Simulation summary

At the HSE06 ΔSCF on r2SCAN+rVV10 geometries level, a surface Al atom (bonded to 4 O, and to Cl of the adsorbate; 1.0 Å below the adsorbate-free surface's top heavy atom) beside intact adsorbed TiCl4 on pristine surface of amorphous Al2O3 (coverage 0.90 × 10¹⁴ cm⁻²) (remark: its lab check passed, but had no case like this; one small patch, and a learned potential made the glass; at best metastable, as a reacted form is lower) shows a XPS chemical shift of Al 2p3/2 from the substrate component of 0.57 eV. According to PBEsol ΔSCF on r2SCAN+rVV10 geometries, an Al atom (bonded to 2 C and Cl, and to O of the surface) of intact adsorbed AlMe2Cl on (10-10) surface of AlN with one OH group bound to each outermost aluminum atom and one hydrogen atom to each outermost nitrogen atom (coverage 1.08 × 10¹⁴ cm⁻²) (remark: its lab check passed, but had no case like this; the surface is metastable, as it has a lower form) has a XPS chemical shift of Al 2p3/2 from the substrate component of -0.35 eV. At the PBEsol ΔSCF on r2SCAN+rVV10 geometries level, an Al atom (bonded to 3 Cl, and to O of the surface) of intact adsorbed AlCl3 on α-cristobalite SiO2(101) with 4.9 Si-H groups per nm² (coverage 0.61 × 10¹⁴ cm⁻²) (remark: not checked against measurements) shows a XPS chemical shift of Al 2p3/2 vs. Al bonded to 3 Cl in AlCl3(g) of -2.01 eV.